DFT results

crystal & symmetry & case & theory & result \\
\hline
Ti$_{7}$HfN$_{4}$ & Imm2 & sheared by +2.25% between the [010] and [001] axes & PET-OMAD-S (machine-learned potential) & energy relative to the unstrained cell -3.923 meV/atom; shear stress 0.510 GPa \\
high quartz (SiO$_{2}$) & - & +1.5% axial strain in the [1$\bar{1}$00] direction & non-SCC DFTB (tight binding) & energy relative to the unstrained cell 1.133 meV/atom; uniaxial stress, positive in tension 1.891 GPa \\
NiTi$_{3}$Si$_{4}$ & Pmc2$_{1}$ & ε$_{biax}$ = +0.5% in the (001) plane & PET-MAD-S 1.6 (machine-learned potential) & energy relative to the unstrained cell 0.507 meV/atom; mean in-plane stress, positive in tension 1.136 GPa \\
BiCuSeCl$_{2}$ & Cmcm & under biaxial strain of +2.4% in the (001) plane, other dimensions fixed & PET-MAD-S 1.6+D3(BJ) (machine-learned potential) & energy relative to the unstrained cell 5.976 meV/atom; mean in-plane stress, positive in tension 1.660 GPa \\
BiMgK & P4/nmm & sheared by +2.25% between the [100] and [001] axes & r2SCAN meta-GGA & energy relative to the unstrained cell 0.560 meV/atom; shear stress 0.239 GPa \\
PtNiCu2 & C2/m & -1.5% biaxial strain in the (010) plane & PET-OMat-S (machine-learned potential) & energy relative to the unstrained cell 5.668 meV/atom; mean in-plane stress, positive in tension -4.840 GPa \\
YSc3AlN5 & Cm & +1% biaxial strain in the (010) plane & SCAN & energy relative to the unstrained cell 2.482 meV/atom; mean in-plane stress, positive in tension 3.409 GPa \\
TiZrGe$_{4}$O$_{12}$ & C2 & sheared by +2.4% between the [001] and [010] axes & DFT (PBE) & energy relative to the unstrained cell 1.075 meV/atom; shear stress 1.050 GPa \\